SevenNet-0 (machine-learned potential) predicts that forsterite (Mg2SiO4) (+0.8% uniaxial strain along [100]) has an E_strained − E_unstrained of 0.302 meV atom⁻¹ and an applied uniaxial stress (σ > 0 for tension) of 1.133 GPa.